First-principles data

At the PBEsol level, a neutral P vacancy (site 2 of 4) in In2GaP2As (Pm) (24-atom cell, from the pure elements) shows a formation energy E_f of 2.45 eV.